Simulation summary

With PBE0-D3(BJ)//ωB97X-D3(BJ), we obtain for gaseous MnCp(C2Me2)(CO) (name: (2-butyne)(carbonyl)(cyclopentadienyl)manganese) (remark: the singlet is spin-contaminated, so the true gap may differ much; a ground state's spin is unsure) a singlet–triplet electronic energy gap (E_S − E_T) of 0.18 eV.